Computed values

Within r2SCAN, NpSbSe (P4/nmm) is found to have a DOS within ~0.2 eV of E_F of 0.165 states/eV per atom, a spin polarisation in the vicinity of the Fermi level of 84.04 % and a maximum site-projected spin moment of 3.758 Bohr magnetons.

Within WC, Pt6ReCr (P4/mmm) is found to have a DOS within ~0.2 eV of E_F of 0.924 states/eV per atom, a spin polarisation in the vicinity of the Fermi level of 27.23 % and a maximum site-projected spin moment of 3.365 Bohr magnetons.

Within r2SCAN, CuCoMg2O6 (R3) (on the lattice of Mg2IrCuO6) (remark: doubtful) is found to have a DOS within ~0.2 eV of E_F of 0.392 states/eV per atom and a spin polarisation in the vicinity of the Fermi level of -97.17 %.

Bi5Ta3In (P6/mmm) (-2% biaxial strain in the (10-10) plane) was studied in LDA, where its DOS within ~0.2 eV of E_F equals 0.520 states/eV per atom.

AlCu2Au (F-43m) was studied in r2SCAN, where its DOS within ~0.2 eV of E_F equals 0.249 states/eV per atom, its average v_F equals 12.84 10⁵ m/s and its structural energy difference relative to the P4/mmm form equals 5.25 meV atom⁻¹.

TiIrCu4 (F-43m) was studied in LDA, where its DOS within ~0.2 eV of E_F equals 0.797 states/eV per atom.

AuNb (P4/mmm) was studied in WC, where its DOS within ~0.2 eV of E_F equals 0.862 states/eV per atom and its average v_F equals 5.248 10⁵ m/s.

Within LDA, Au2CsPO4 (I-42m) is found to have a DOS within ~0.2 eV of E_F of 0.133 states/eV per atom.

Within r2SCAN, AlNi7Ge2 (I4/mmm) (-0.75% biaxial strain in the (001) plane) is found to have a DOS within ~0.2 eV of E_F of 0.480 states/eV per atom, a strain energy E_s of 0.840 meV atom⁻¹ and an average in-plane stress (tensile positive) of -1.197 GPa.

V2MoGe2 (P4/mbm) (+2% biaxial strain in the (110) plane) was studied in HSEsol, where its DOS within ~0.2 eV of E_F equals 0.535 states/eV per atom, its strain energy E_s equals 12.41 meV atom⁻¹ and its average in-plane stress (tensile positive) equals 6.948 GPa.

Within HSE06, Zn3PdBa (Pm-3m) is found to have a DOS within ~0.2 eV of E_F of 0.337 states/eV per atom, a shear modulus (VRH average) of 22.35 GPa, a polycrystalline Young's modulus (Hill) of 58.99 GPa, a stiffness matrix element C11 of 139.6 GPa, a stiffness matrix element C12 of 11.92 GPa and a stiffness matrix element C44 of 9.03 GPa.

Within HSE06, PtBaSi3 (I4mm) (-4.5% biaxial strain in the (001) plane) is found to have a DOS within ~0.2 eV of E_F of 0.254 states/eV per atom, a strain energy E_s of 52.92 meV atom⁻¹ and an average in-plane stress (tensile positive) of -10.40 GPa.

Y4SiGeSe2 (Cmmm) (on the lattice of Y4SiGeTe2) was studied in r2SCAN, where its DOS within ~0.2 eV of E_F equals 0.185 states/eV per atom.

Within LDA, 1T-niobium diselenide (P-3m1) is found to have a DOS within ~0.2 eV of E_F of 0.525 states/eV per atom, an average v_F of 5.347 10⁵ m/s and an energy difference ΔE with respect to the trigonal prismatic 2H phase of 18.44 meV atom⁻¹.

Within HISS, Zr2Ag2In3Sn (Fmmm) is found to have a DOS within ~0.2 eV of E_F of 0.274 states/eV per atom.

Nb2AlC MAX phase (P63/mmc) was studied in MS-PBEl, where its DOS within ~0.2 eV of E_F equals 0.384 states/eV per atom.